DFT results

rev-vdW-DF2 predicts that PdS6Br2 (P-1) has a calculated VBM–CBM gap of 0.95 eV. HSE06 predicts that lanthanum lutetium oxide (LaLuO3) (R-3c) has a calculated VBM–CBM gap of 5.68 eV. In the lab, LaLuO3 (perovskite, Pnma) shows an optical gap of 5.6 eV. r2SCAN gives Ni3Mg2GeO8 (R3m) a calculated VBM–CBM gap of 0.00 eV. HSE06 gives Pb5Bi2O8 (P4mm) a calculated VBM–CBM gap of 1.84 eV. HSE06 gives HfI2Cl (Amm2) a calculated VBM–CBM gap of 0.99 eV. HSE06 gives NiAgCl3 (R-3) a calculated VBM–CBM gap of 3.81 eV. HSE06 predicts that cubic double perovskite MoMnSr2O6 has a calculated VBM–CBM gap of 1.94 eV. HSE06 predicts that marcasite sodium superoxide has a calculated VBM–CBM gap of 2.58 eV. LDA gives Zr2Mg8As3Se7 (R3m) a calculated VBM–CBM gap of 0.00 eV. HSE06 predicts that TiGeO4 (Cmmm) has a calculated VBM–CBM gap of 2.90 eV. PBE predicts that Mn4Li6Sb5 (I-4) has a calculated VBM–CBM gap of 0.00 eV. HSE06 gives 1T-vanadium(II) chloride (P-3m1) a calculated VBM–CBM gap of 4.33 eV. HSE06 predicts that orthorhombic-I ZrO2 (Pbca) has a calculated VBM–CBM gap of 5.41 eV. In the lab, ZrO2 (phase not stated) shows a band gap of 5.8 eV (indirect). GW (G0W0 from r2SCAN) gives ZrSrN2 (R-3m) a calculated VBM–CBM gap of 1.16 eV. PBE predicts that FeCoPt2 (P4/mmm) has a calculated VBM–CBM gap of 0.00 eV. r2SCAN+U gives sodium ferrate(IV) (Na4FeO4) (C2/c) a calculated VBM–CBM gap of 0.56 eV. HSE06 gives PdSiO2F2 (Cmcm) a calculated VBM–CBM gap of 3.08 eV. HSE06 gives NbSeBr (P-4m2) a calculated VBM–CBM gap of 0.51 eV. HSEsol gives CsAgBrCl2 (I4/mmm) a calculated VBM–CBM gap of 0.21 eV. r2SCAN+U predicts that Mn2NaKO4 (Pm) has a calculated VBM–CBM gap of 2.13 eV. HSE06 gives Cu3KRb2P2 (R-3m) a calculated VBM–CBM gap of 2.10 eV. HSE06+D3 gives spinel CdLu2Se4 a calculated VBM–CBM gap of 1.49 eV. HSE06 gives Cd3V2O8 (C2/m) a calculated VBM–CBM gap of 4.15 eV. r2SCAN gives LuHfNi2P2 (P63/mmc) a calculated VBM–CBM gap of 0.00 eV. HSE06 predicts that vanadium phosphorus trisulfide (VPS3) (C2/m) has a calculated VBM–CBM gap of 2.78 eV. HSE06 predicts that HfPbF6 (P-6) has a calculated VBM–CBM gap of 6.18 eV. r2SCANh gives NbFeMnO6 (R3) a calculated VBM–CBM gap of 2.95 eV. HSE06 predicts that TlCdF3 (P4mm) has a calculated VBM–CBM gap of 5.21 eV. HSE06 predicts that InCuRb2I6 (I4) has a calculated VBM–CBM gap of 0.85 eV. r2SCAN predicts that NiLu3C4 (Immm) has a calculated VBM–CBM gap of 0.00 eV. r2SCAN predicts that Os3Ni4Hf3B2 (R3m) has a calculated VBM–CBM gap of 0.00 eV. HSE06 gives CuLi5O3 (Cmme) a calculated VBM–CBM gap of 3.02 eV.